First-principles data

Crystal & Space group & Case & Method & Remark & Result & measured \\
\hline
monoclinic Nb$_{7}$Ag$_{2}$O$_{19}$ & C2, No. 5 & - & r²SCAN & the magnetic order is undecided & maximum local moment m$_{max}$ 0.36 Bohr magnetons; volume magnetization μ$_{0M}$ 0.00 T & - \\
Zn2BeS3 & Cmc21 & - & HSE & - & E$_{form}$ -1.03 eV per atom & - \\
orthorhombic silicon disulfide & - & (310) surface & r2SCAN+rVV10 & - & surface energy γ 0.12 J m⁻² & - \\
trigonal Ta$_{2}$Zn$_{4}$O$_{9}$ & P$\bar{3}$c1, No. 165 & neutral O-site vacancy & HSE & - & M$_{tot}$(with vacancy) − M$_{tot}$(pristine) 0.00 Bohr magnetons & - \\
La2FeIr3 & R-3m & - & r²SCAN & - & net magnetization 0.00 μB per atom & - \\
tetragonal Zn$_{4}$VZr & P4/mmm, No. 123 & (102) surface & r²SCAN & - & surface energy γ 1.56 J m⁻² & - \\
orthorhombic NbCd$_{2}$SbO$_{7}$ & Imma, No. 74 & - & r²SCAN & - & E$_{form}$ -1.95 eV per atom & - \\
Heusler ScPd2Sn & Fm-3m & - & r²SCAN & - & G 37.6 GPa; Young's modulus E 103 GPa & - \\
Bi2MgSe4 & P4122 & - & r²SCAN & - & E$_{form}$ -0.66 eV per atom & - \\
CrTiO3 & P-1 & - & r2SCAN+U & - & net magnetization 0.00 μB per atom & - \\
tetragonal Al$_{2}$PtIr$_{2}$Nb$_{3}$Sb & I$\bar{4}$m2, No. 119 & - & r2SCANh & - & calculated minimum direct band gap 0.41 eV; density ρ 10.22 g/cc; decomposition energy (negative if stable) 13 meV atom⁻¹ & - \\
cubic Ti$_{4}$LiS$_{8}$ & F$\bar{4}$3m, No. 216 & - & r²SCAN & - & G 29 GPa; Young's modulus E 74 GPa & - \\
tetragonal AlMnAgBaS$_{4}$ & I$\bar{4}$, No. 82 & - & HSE & - & calculated minimum direct band gap 2.57 eV; calculated E$_{g}$^SOC 2.57 eV; density ρ 4.05 g/cc; decomposition energy (negative if stable) 23 meV atom⁻¹ & - \\
(105) Fe₂SmSi₂ surface & I4/mmm, No. 139 & no spin & r²SCAN & - & work function φ 3.53 eV & - \\
monoclinic Hf$_{2}$Rb$_{3}$I$_{7}$ & C2/c, No. 15 & - & r2SCAN+rVV10 & - & net magnetization 0.00 μB per atom & - \\
rhombohedral BiRbF$_{4}$ & R$\bar{3}$m, No. 166 & - & r2SCAN+U & - & density ρ 5.61 g/cc; decomposition energy (negative if stable) 30 meV atom⁻¹ & BiRbF4 (Fm-3m): density = 6.3 g/cm³ \\
tetragonal CdHf & P4/nmm, No. 129 & - & r²SCAN & - & density ρ 11.34 g/cc; decomposition energy (negative if stable) -13 meV atom⁻¹; cohesive energy per atom 3.81 eV per atom; total DOS at the Fermi energy 0.50 per eV per atom & - \\
cubic Zn$_{7}$Pd$_{16}$Zr$_{6}$ & Fm$\bar{3}$m, No. 225 & (100) surface & r²SCAN & - & work function φ 4.08 eV & - \\
Li4CdZnIn4Se4S6 & Pmc21 & - & r2SCAN+rVV10 & - & E$_{form}$ -1.02 eV per atom & - \\
tetragonal Sc$_{2}$CsTe$_{2}$ & I4/mmm, No. 139 & - & r²SCAN & - & density ρ 4.56 g/cc; decomposition energy (negative if stable) 86 meV atom⁻¹; cohesive energy per atom 3.78 eV per atom; total DOS at the Fermi energy 0.41 per eV per atom & - \\
triclinic Ir$_{2}$Sc$_{2}$La$_{3}$SrO$_{12}$ & P1, No. 1 & - & r²SCAN & the magnetic order is undecided & maximum local moment m$_{max}$ 0.27 Bohr magnetons; volume magnetization μ$_{0M}$ 0.05 T; magnitude of the spin polarization at the Fermi level 96 %; ferromagnetic stabilization energy relative to the lowest competing magnetic order 2 meV per magnetic atom & - \\
hexagonal BeLa$_{2}$SiO$_{2}$ & P6$_{3}$/mmc, No. 194 & - & r²SCAN & - & G 61 GPa; Young's modulus E 152 GPa & - \\
orthorhombic AlScCa$_{2}$O$_{5}$ & Pnma, No. 62 & - & HSE & - & calculated minimum direct band gap 5.20 eV & - \\
apatite-type Sr$_{5}$As$_{3}$O$_{12}$F & - & carriers: electrons & HSE & - & HSE06 electron effective mass along the lightest direction 0.45 m_0; effective mass m* of electrons along the axis of largest mass from the HSE06 hybrid functional 0.48 m_0; assured HSE06 electron DOS effective mass 0.45 m_0; N$_{v}$*K* (electrons, HSE06) 1; assured electron Fermi-surface complexity factor N$_{v}$*K* at the HSE06 level 1; minimum same-k energy spacing from the lowest conduction band to the next near the conduction band minimum in HSE06 1.64 eV & - \\
rhombohedral magnesium orthotellurate (Mg$_{3}$TeO$_{6}$) & R$\bar{3}$, No. 148 & neutral O-site vacancy & r²SCAN & - & M$_{tot}$(with vacancy) − M$_{tot}$(pristine) 0.00 Bohr magnetons & - \\
tetragonal Zn$_{2}$PCl & P4$_{1}$2$_{1}$2, No. 92 & - & HSE & - & E$_{form}$ -0.66 eV per atom & - \\
monoclinic Na$_{6}$CrO$_{8}$ & P2$_{1}$/c, No. 14 & - & r²SCAN & - & net magnetization 0.00 μB per atom & - \\
monoclinic Pb$_{2}$SiO$_{5}$ & C2/c, No. 15 & - & r²SCAN & - & density ρ 7.75 g/cc; decomposition energy (negative if stable) 44 meV atom⁻¹; cohesive energy per atom 4.86 eV per atom & - \\
orthorhombic Ru$_{8}$Ni$_{2}$La$_{10}$NaSi$_{8}$O & Amm2, No. 38 & - & r²SCAN & the magnetic order is undecided & maximum local moment m$_{max}$ 0.06 Bohr magnetons; volume magnetization μ$_{0M}$ 0.01 T; magnitude of the spin polarization at the Fermi level 2 % & - \\
cubic FeMg$_{3}$O$_{4}$ & Pm$\bar{3}$m, No. 221 & - & r2SCAN+U & - & maximum local moment m$_{max}$ 3.41 Bohr magnetons; volume magnetization μ$_{0M}$ 0.00 T; ferromagnetic stabilization energy relative to the lowest competing magnetic order -87 meV per magnetic atom & - \\
Be7H4Te5 & P1 & Sb on Te's site & the study of a defect in HSE06 (in r2SCAN+rVV10's lattice) & - & HSE06 donor charge transition level below the conduction band minimum 2.81 eV; HSE06 defect acceptor level above the VBM 0.64 eV; deepest defect level from the nearest band edge (HSE06) 0.64 eV & - \\
orthorhombic V$_{4}$BaC$_{4}$ & Cmcm, No. 63 & - & r²SCAN & - & volume 14.8 Å^3/atom & - \\